Computed values

- amorphous InGaZnO_x (In/Ga/Zn molar ratio 3/1/1), In atom (bonded to 6 O; to 5 O without the defect; 3.64 Å from the defect) at interstitial H (charge -1; as H on metal; nearest metals In at 1.8 Å, In at 2.2 Å, In at 2.8 Å, Ga at 3.6 Å and In at 3.6 Å): DFT (r2SCAN) (remark: such values missed their lab check, which had only other elements; a learned potential made the glass; the structure isn't a minimum in HSE06; usually not the lowest form at this charge; includes a lasting rearrangement of the glass) quadrupole coupling C_Q of ¹¹⁵In -249 MHz, field-gradient asymmetry η 0.66
- amorphous ternary oxide containing indium and gallium in a mole ratio of 1 to 1, In atom (bonded to 7 O; 2.66 Å from the defect) at interstitial H (charge +1; as a hydroxyl; nearest metals Ga at 2.4 Å, Ga at 2.5 Å, In at 2.6 Å, In at 2.6 Å and In at 2.7 Å): DFT (r2SCAN) (remark: not checked against measurements; a learned potential made the glass; without the cell's charged background, about 0.2 eV higher per unit of positive charge; with the core hole its sign may differ) initial-state In 1s binding-energy shift (relative to its element's mean in the defect-free film) -0.14 eV, initial-state In 1s binding-energy shift (relative to the same atom without the defect) 0.07 eV
- Sb solute at the Σ9(114)[1-10] STGB in bcc Mo, areal solute density 1/0.84 nm⁻²: RPBE (remark: only its sign in r2SCAN was checked against measurements) Rice-Wang change in the work of separation per solute atom (negative if embrittling) (solute left where the cleavage finds it) -1.53 eV
- amorphous InGaZnO_x (In/Ga/Zn molar ratio 10/1/1), O atom (bonded to 3 In and 1 Zn; 3.17 Å from the defect) at interstitial H (charge -1; as a hydroxyl; nearest metals In at 2.3 Å, Zn at 2.4 Å, In at 2.5 Å, In at 2.7 Å and In at 2.9 Å): LAK on r²SCAN geometries (remark: such values missed their lab check; a learned potential made the glass; it may ionize in a larger cell; metals trap two of the electrons, and in HSE06 such forms are almost never as stable as charge +1; includes a lasting rearrangement of the glass) quadrupole coupling C_Q of ¹⁷O 3.01 MHz
- α-cristobalite SiO2(101) with 4.9 single silanols per nm², band of the symmetric C-H stretch of CH3 bonded to Si (3 modes per cell) at the reacting site before the step O-SiMe3* + Al2Me6 → O-Al2Me5* + SiMe4 (earlier: SiMe3(NMe2) binds at O-H and loses NMe2 as HNMe2), 1.6 nm² cell: rev-vdW-DF2 (remark: not checked against measurements) infrared intensity (per cell, field normal to the surface) 2.5 km/mol
- oxygen vacancy (V_O) close to the interface of ZnO(11-20) with amorphous Al2O3, d = 0.8 Å from interface 2 into a-Al2O3, first shell 2 Al / 1 Zn: hybrid DFT (HSE06) (remark: one site in one model; includes a wider rearrangement of the stack; not converged with the cell's size; a lower structure may be missing; this method missed its lab check) effective correlation energy U (charge +1) -1.42 eV
- β-gallium oxide, Li atom occupying a Ga lattice site complexed with a Ca atom occupying a Ga lattice site, charge 0, spin 1/2, on the Ga site with 4 O at a mean 1.84 Å and the Ga site with 6 O at a mean 2.00 Å, about C1 symmetry, nucleus: Ga with 5 O at 1.87 to 2.04 Å, 3.95 Å from the atom with the most spin: hybrid DFT (HSE06) quadrupole coupling eQVzz/h of ⁶⁹Ga 28.3 MHz, field-gradient asymmetry η 0.33, net spin on the atom (in its Voronoi cell) 0.001 electrons
- InN (indium nitride), La atom occupying an In lattice site, electrically neutral: HSE06 (partly with r²SCAN force constants) + T-matrix (remark: not checked against measurements) lowest resonant phonon-scattering frequency (sharp or broad, from the scattering phase shifts) 2.3 THz
- reaction Ti(CH3)2(Cp)* → Ti(CH3)2* + (Cp)* on Si-terminated TiSi(210) (axes b < c < a): optB88-vdW//rev-vdW-DF2 (remark: the same calculation in rev-vdW-DF2 missed its lab check; DFT didn't follow the whole path) activation barrier from the adsorbed reactant 1.20 eV
- Si vacancy plus 2 H atoms near the interface of Si2N2O on an Si(001) substrate, Si side of interface 1, d = 3.5 Å: hybrid DFT (HSE06) (remark: one site in one model; this method missed its lab check) isotropic Si-29 hyperfine coupling of the atom with the most spin (charge state -1) -409.9 MHz
- bare Si(001)(2×1) in a four-dimer periodic model, neutral Te atom on Si's site, cell cross-section 1.18 nm² parallel to the surface: rev-vdW-DF2//r²SCAN+rVV10 (remark: r2SCAN+rVV10 missed its lab check; includes a rearrangement of the surface) segregation energy from the ninth atomic layer to the top atomic layer (negative if favourable) -3.26 eV, segregation energy from the ninth atomic layer to the third atomic layer (under a dimer row) (negative if favourable) -0.71 eV, segregation energy from the ninth atomic layer to the fourth atomic layer (under a dimer row) (negative if favourable) -1.29 eV
- bixbyite indium oxide (Ia-3), Ti atom occupying an In lattice site complexed with a N atom occupying an O lattice site, charge +1, spin 1/2, on the In site with 6 O at a mean 2.19 Å, about C1 symmetry, nucleus: In with 6 O at 2.11 to 2.27 Å, 4.18 Å from the atom with the most spin: PBEsol on HSE06 geometries (remark: this charge is never the stable one) quadrupole coupling eQVzz/h of ¹¹⁵In 135 MHz, net spin on the atom (in its Voronoi cell) 0.001 electrons
- cubic BAs (boron arsenide) (F-43m), under uniaxial strain perpendicular to (100), in-plane lattice parameters fixed: DFT (r2SCAN) strain energy (at 1.2% tensile strain) 1.8 meV/atom, strain energy (at 3% tensile strain) 10.8 meV/atom, strain energy (at 6% tensile strain) 42.2 meV/atom, strain energy (at 9% tensile strain) 92.3 meV/atom, strain energy (at 12% tensile strain) 159.6 meV/atom, strain energy (at 15% tensile strain) 242.2 meV/atom
- Si (silicon), N substitutional complexed with an Au substitutional, spin-polarized, total moment 1 μB at charge state +1 and 2 μB at charge state 0: HSE06 + one-dimensional multiphonon theory (remark: the spin is unsure; from an extrapolated curve; such values missed their lab check badly, and real capture can be far faster) direct multiphonon capture cross-section at 300 K (hole capture at charge 0) 1.2e-14 cm², direct multiphonon capture cross-section at 150 K (hole capture at charge 0) 1.4e-14 cm², direct multiphonon capture cross-section at 450 K (hole capture at charge 0) 1.1e-14 cm², direct multiphonon capture coefficient at 300 K (hole capture at charge 0) 1.9e-07 cm³/s, activation energy of the capture cross-section near 300 K (hole capture at charge 0) -0.01 eV
- HfO2 in the tetragonal P42/nmc phase with 6.25% yttrium and 3.12% tungsten substitution on the cation sublattice, σ = 0, single SQS configuration, Hf29Y2WO64: r²SCAN+rVV10 effective coordination number of Y 7.8, mean bond length of Y 2.309 Å, effective coordination number of Hf 6.6, mean bond length of Hf 2.134 Å, effective coordination number of W 4.4, mean bond length of W 1.835 Å
- zinc-blende ZnS (F-43m), vacancy of Zn next to interstitial H, charge -1, C3v symmetry, local vibrational mode: the highest of 3, mainly a stretch of S-H: PBEsol at r²SCAN's lattice harmonic wavenumber (64-site cell, one k-point) 2351 cm-1
- reaction Rh(EtCp)(cod)* → Rh(cod)* + (EtCp)* on Rh(111) precovered with 1.3 (EtCp) per nm², 1.57 nm² cell, cod: 1,5-cyclooctadiene: harmonic transition-state theory on RPBE//rev-vdW-DF2 (remark: the path may rise further; only an estimate, as no saddle converged; may be too fast, as any rise to the separated fragments isn't counted; the reactant is unbound in this method, so this means little) log10 of the forward rate constant in s⁻¹ (200 °C) -2.3, log10 of the forward rate constant in s⁻¹ (300 °C) 0.3, log10 of the forward rate constant in s⁻¹ (400 °C) 2.1
- AlN (aluminum nitride), Li atom occupying an Al lattice site complexed with a B atom occupying an Al lattice site, charge 0, spin 1, about C1 symmetry, nucleus: Al with 4 N at 1.87 to 1.91 Å, 3.03 Å from the atom with the most spin: PBEsol on HSE06 geometries quadrupole coupling eQVzz/h of ²⁷Al 4.73 MHz, net spin on the atom (in its Voronoi cell) 0.002 electrons
- SiMe2(NMe2)2 adsorbed on hydroxylated monoclinic HfO2(001), with 7.6 bridging OH per nm², intact molecule, surface coverage 0.95 nm^-2: r²SCAN+rVV10 shortest hydrogen bond (O-H···N, from the surface's H to the acceptor) 1.70 Å, largest change in Si-N bond length on adsorption 0.052 Å, largest change in C-N bond length on adsorption 0.019 Å
- HF-assisted H2O2 oxidation of the Si–H bond in SiH2(SiH3)-H in water (Si cluster model), stepwise oxidation by 1 molar preassociated etchant with 3 added explicit waters: ωB97M-V/SMD//B3LYP-D4 (remark: this method missed its lab check) Gibbs energy of the reactant complex relative to the separated reactants (25 °C) 28.0 kJ/mol, Gibbs energy of the first transition state relative to the separated reactants (Si-F forms and 2 H transfers, 25 °C) 90.7 kJ/mol, Gibbs energy of the intermediate relative to the separated reactants (adduct, 25 °C) 82.6 kJ/mol, Gibbs energy of the second transition state relative to the separated reactants (H-O forms, Si-H breaks, O-O breaks and H transfer, 25 °C) 140.6 kJ/mol, Gibbs energy of the product complex relative to the separated reactants (25 °C) -393.9 kJ/mol
- the reaction TaCp(CO)2* → TaCp(CO)* + CO* on N-terminated ε-TaN(10-11): RPBE//rev-vdW-DF2 (remark: a pose with a barely broken bond is lower; the top lies below the separated reactants or products) activation barrier from the adsorbed reactant -0.01 eV
- P-4m2 GaAlAs2 doped with 1.4×10²¹ cm⁻³ Si (6.25% of the As sites), ordered alloy, periodically repeated neutral dopants, lattice constants fixed at the undoped r2SCAN values, no SOC: LAK on r²SCAN geometries (remark: not checked against measurements) shift on doping of the lowest level into which the conduction band edge splits 0.066 eV, spectral weight of the lowest level into which the conduction band edge splits 50 %, shift on doping of the second-lowest level into which the conduction band edge splits 0.171 eV, spectral weight of the second-lowest level into which the conduction band edge splits 48 %
- amorphous ternary oxide containing indium and zinc in a mole ratio of 1 to 2, In atom (bonded to 6 O; 3.64 Å from the defect) at an O vacancy (charge +2; the missing O was bonded to 2 In and 2 Zn; nearest metals Zn at 1.9 Å, In at 1.9 Å, Zn at 2.0 Å, In at 2.5 Å and Zn at 3.0 Å): HSE06 on r²SCAN geometries (remark: such values missed their lab check, which had only other elements; a learned potential made the glass) quadrupole coupling C_Q of ¹¹⁵In 179 MHz
- CH2CHC on Si/Ti-terminated Ti5Si3(0001): optB88-vdW//rev-vdW-DF2 (remark: the same calculation in rev-vdW-DF2 missed its lab check; the program warned about an electronic state) formation energy (against CH4(g) and H2(g)) 2.06 eV